Rb3AgC4 in R-3m by DD-r2SCANH with spin-orbit coupling → difference between the lowest direct and fundamental band gaps (E_dir − Eg) in DD-r2SCANH 0.15 eV
zinc-blende gallium(III) phosphide in F-43m by DFT (PBE) → magnetic moment per atom 0.0 Bohr magnetons per atom
Cr3F7 in C2/m by r2SCAN+U → energy change from FM to the most stable non-FM ordering -57.8 meV per magnetic atom
alpha-arsenic(III) telluride by r2SCAN+D4 → formation energy 0.0 eV/atom [measured: formation enthalpy = -37.7 kJ/mol (monoclinic, 298.15 K)]
Cs3FSe in Pm-3m by diffusion Monte Carlo on cohesion (with LDA's fixed nodes, against r2SCAN+rVV10) → cohesive energy correction ΔE_coh from diffusion quantum Monte Carlo -0.11 eV/atom
LiBiCl4 in I41/a by r2SCAN meta-GGA → mean atomic volume 24 Å3/atom
Al2La2Mg in Cmmm by r2SCAN meta-GGA → mean atomic volume 28 Å3/atom
RuTcBr2Cl4 in C2/m by r2SCAN+rVV10 → calculated electronic band gap 0.5 eV
Co5Li4O10 in R-3m by r2SCAN+U → formation energy -1.6 eV/atom
BaO3Po in P6_3mc by r2SCAN meta-GGA → magnetic moment per atom 0.0 Bohr magnetons per atom
AsAuCa in I4_1md by HSE06 hybrid DFT → calculated electronic band gap 0.0 eV
BiLiO2 in C2/c by HSE06 hybrid DFT → calculated electronic band gap 2.3 eV